{"formula": "monoclinic Ti2V2Si3Pd", "sg": "Pm", "case": "ε = +2% along [001], all other strain components zero", "xc": "r2SCAN meta-GGA", "density of states within about 0.2 eV of the Fermi level [states/eV per atom]": 0.690, "energy relative to the unstrained cell [meV/atom]": 3.719, "uniaxial stress, positive in tension [GPa]": 4.189}